According to HSE, scandium substituting for zirconium (6-fold site) in Zr10FeSb5 (zirconium iron antimonide) (No. 5) (site fraction 1/20) has a density of states within about 0.4 eV of the Fermi energy of 0.499 states/eV per atom and a maximum local spin moment of 3.195 μB.

According to HISS, MnCo4Ge6 (manganese cobalt germanide) (No. 121) has a density of states within about 0.4 eV of the Fermi energy of 0.197 states/eV per atom, a near-EF spin polarization of 12.22 % and a maximum local spin moment of 4.569 μB.